DFT results

An O atom (bonded to 2 In and 2 Ga; 3.56 Å from the defect) at an O vacancy (charge +2; the missing O was bonded to 1 In, 1 Ga and 1 Zn; nearest metals In at 2.1 Å, Zn at 2.2 Å, Ga at 2.4 Å, Zn at 2.9 Å and Zn at 3.0 Å) in a-InGaZnO4 was studied in r²SCAN (remark: such values missed their lab check; a learned potential made the glass), where its C_Q(¹⁷O) equals -3.48 MHz and its EFG asymmetry parameter η equals 0.56.